Calculated properties

isolated Y⁰–Ir⁰ atom pair, lowest-lying state found, central collision (b = 0), energy in the centre-of-mass frame / scalar-relativistic r²SCAN (remark: not checked against measurements; lacks spin-orbit coupling, which matters here) / distance of closest approach at 1 eV: 1.684 Å / distance of closest approach at 3 eV: 1.643 Å / distance of closest approach at 10 eV: 1.541 Å / distance of closest approach at 30 eV: 1.385 Å / distance of closest approach at 100 eV: 1.164 Å
bare W(110), full inhibitor layer of 1-hexene (bound by BuCHCH2 → C6H11* + ½ H2), 1.48 nm² cell, 3.4 molecules per nm² / r²SCAN+rVV10 / electronic work function (eWF): 3.04 eV
regular Si-N bond near the interface of Si3N4 on the polar faces of GaN, 1.1 Å into the amorphous Si3N4 from interface 2, the N face, (000-1), of GaN against Si3N4, total charge 0, reaction: Si-N + H2O → Si-OH + H-N / HISS (remark: one path at one site in one model; the bonds that change differ from those named; an end point may not be fully relaxed; may include a change elsewhere in the stack; the path dips below its end; not checked against measurements) / reaction energy ΔEr (EFS − EIS): -0.37 eV
*HN(CH3)2 → *N(CH3)2 + *H on CoSi2(111) (Si-terminated) / rev-vdW-DF2 / N–H distance in the transition state, breaking bond: 1.55 Å / TS imaginary mode frequency with a frozen slab (absolute value): 921 1/cm / net adsorbate charge at the transition state from Bader analysis: -0.46 e / ZPE correction to the forward barrier: -0.26 eV
monoclinic HfO2 (space group P2_1/c), (In_Hf–Va_O) defect complex, q = -2, S = 1/2, 3-fold coordinated O site with a mean Hf–O distance of 2.08 Å, approximate C1 symmetry / PBEsol on HSE06 geometries / total spin-up minus spin-down population of the Hf atoms: 0.60 electrons / total spin-up minus spin-down population of the In atoms: 0.05 electrons / total spin-up minus spin-down population of the O atoms: 0.35 electrons
β-Si3N4(0001) surface with 6.0 NH2 groups and 6.0 NH groups per nm², etch step (*N)2(*NH)Si(OCH3) + H2O(g) → (*N)2Si(OCH3)(OH)···*NH2 (H2O adding across the Si-N back bond (to *NH)), simulation box with 1.50 nm² in-plane area / transition-state theory on r²SCAN+rVV10 (remark: this method missed its lab check on barriers) / log10 of the reaction rate per free site in s⁻¹ from the gas phase at 1 Torr and 25 °C: -21.5 / log10 of the reaction rate per free site in s⁻¹ from the gas phase at 1 Torr and 250 °C: -11.6 / log10 of the reaction rate per free site in s⁻¹ from the gas phase at 1 Torr and 600 °C: -6.3 / log₁₀[k(25 °C)/s⁻¹] for reaction from the adsorbed complex: -19.4 / log₁₀[k(250 °C)/s⁻¹] for reaction from the adsorbed complex: -6.2 / log₁₀[k(600 °C)/s⁻¹] for reaction from the adsorbed complex: 0.8
polar orthorhombic (Pca21) HfO2 with Sc on 12.5% of the cation sites and compensating vacancies on 3.12% of the O sites, (001) film at -2% biaxial strain, one quasi-random Hf28Sc4O62 cell, single domain, axis 1 the long one and 3 along the polarization as counted from fluorite / DFT-PBEsol (remark: not checked against measurements) / elastic constant C11: 415 GPa / elastic constant C22: 397 GPa / elastic constant C33: 411 GPa / elastic constant C23: 149 GPa / elastic constant C13: 136 GPa / elastic constant C12: 189 GPa
monoclinic ZrO2 (space group P21/c), Ru on Zr's site, net spin 1 μB at charge -3 and 0 μB at charge -4, in a metastable form at charge -4 / hybrid DFT (HSE06) (remark: one charge is never the lowest (negative U); it has rearranged away from the named sites; such values missed their lab check) / Franck–Condon shift dFC in charge state -3, from the geometry of charge state -4: 0.90 eV / electron–phonon coupling strength (Huang–Rhys factor) in charge state -3, from the geometry of charge state -4: 33 / effective phonon frequency ħΩ for charge state -3 in the -3/-4 configuration coordinate diagram: 21 meV / Franck–Condon shift dFC in charge state -4, from the geometry of charge state -3: 0.93 eV / electron–phonon coupling strength (Huang–Rhys factor) in charge state -4, from the geometry of charge state -3: 30 / effective phonon frequency ħΩ for charge state -4 in the -3/-4 configuration coordinate diagram: 25 meV
C (space group Fd-3m), Ti_C defect, uncharged / r²SCAN + T-matrix and Boltzmann transport (remark: this method missed its lab check) / defect concentration at which κ_latt(300 K) is 10% below its defect-free value: 1.3e+18 cm⁻³ / defect concentration at which κ_latt(300 K) is 50% below its defect-free value: 1.8e+19 cm⁻³
diamond-cubic Ge (space group Fd-3m), Br on Ge's site, charge +1 / hybrid DFT (HSE06) (remark: rough, as its electronic state depends on the k-points; rough, as an atom is too loosely held to be harmonic) / Br–Ge bond-stretching force constant (4 nearest Ge neighbours): 0.7 eV/Å²
methylated a-SiO2 (SiOCH model) with 2.8 Si-CH3 and 1.4 OH per nm², reaction OH* + triazole → C2H2N3* + H2O (triazole = 1,2,4-triazole), at a gas pressure of 10 Pa, in a 1.45 nm² simulation cell / transition-state theory on ωB97M-V//r²SCAN+rVV10 (remark: r2SCAN+rVV10 missed its lab check on sticking probabilities; one patch of a glass that a learned potential made; the slab may have a lower form) / base-10 logarithm of the per-site net rate in s⁻¹ at 150 °C, assuming no competing reactions: -7.0 / base-10 logarithm of the per-site net rate in s⁻¹ at 250 °C, assuming no competing reactions: -5.9 / base-10 logarithm of the per-site net rate in s⁻¹ at 350 °C, assuming no competing reactions: -5.1 / base-10 logarithm of the per-site net rate in s⁻¹ at 450 °C, assuming no competing reactions: -4.5
hydrogen-occupied oxygen vacancy (one H) in a-In-Ga-Zn-O, metal atomic ratio In:Ga:Zn = 3:1:2, two H–Zn bonds (1.65 Å, 1.87 Å), first O neighbour of H at 2.39 Å, defect in the -1 charge state / DFT (r2SCAN) (remark: a learned potential made the glass; this method's wavenumbers just missed their lab check) / wavenumber of the stiffest harmonic H mode: 1503 1/cm / q_Bader(H): -0.48 e